With r²SCAN molecular dynamics, we obtain for the recoil ejection of W from the surface of W(110)-(2×1)-O, 0.5 ML O in threefold hollow sites (θ = 0° kick along the outward normal to W, 14.23 eV, anchored by 10 W-W and 2 W-O bonds, 1.14 Å below the highest atom, 1.13 nm² cell, 0 K, single trajectory) a maximum restoring force F_max on W of 5.55 eV/Å, a height of the W atom above its initial position when the force peaks of 0.47 Å, an off-normal flight angle at the point of W escape of 40 degrees, an in-plane kinetic energy of W on leaving the surface of 0.32 eV, a slab kinetic energy as the W atom clears the surface of 1.52 eV and a max. displacement in the slab as the W gets clear of 0.84 Å.